Q: What does DFT (PBEsol) give for PtAc3 (P-3m1)?
A: The E_form is -0.49 eV atom⁻¹.

Task: estimate the DFT (r2SCAN) result for hexagonal ZnTe (P63mc).
Answer: electron density-of-states effective mass 0.116 m0, electron effective mass in the lightest direction 0.10 m0, heaviest principal electron mass 0.13 m0, interband spacing to the next-higher band at the electron band edge 0.22 eV, hole density-of-states effective mass 1.21 m0 and effective hole mass mh* along the direction of smallest mass 0.678 m0
As measured, ZnTe (F-43m) has an electron mass of 0.116 m_e (magneto-optical). As measured, ZnTe (phase not stated) has a hole mass of 0.6 m_e (directional geometric average mass).

Q: What does DFT (r2SCAN) give for LaBN2 (P-6)?
A: The mass density is 4.80 g/cm3, the formation energy with respect to competing phases is 274 meV atom⁻¹ and the cohesive energy Ec is 6.21 eV atom⁻¹.

Q: What does DFT (r2SCAN) give for AlCu42Ni8Pa14 (P-6)?
A: The rms Fermi velocity is 0.79 10⁵ m/s.

Q: What does r2SCAN, quasi-harmonic to first order give for 2H-NbLiS2 (P63/mmc)?
A: The αV/3 at 300 K (r2SCAN) is 12.7 10⁻⁶/K, the r²SCAN mean coefficient of linear thermal expansion (CLTE) between 300 and 1000 K is 14.1 10⁻⁶/K and the mode-averaged Grüneisen parameter at 300 K calculated with the r²SCAN functional is 1.39.

Task: estimate the DFT (r2SCAN) result for ThRu4Sb12 (Im-3).
Answer: E_form -0.38 eV atom⁻¹

Task: estimate the PBEsol with the coupling to phonons result for BeRh6MgP3 (P-6m2).
Answer: γ 12.86 mJ/(mol K²)

Task: estimate the hybrid DFT (HSE06) result for AlHg2SBr2 (P-1).
Answer: calculated min. direct gap 2.36 eV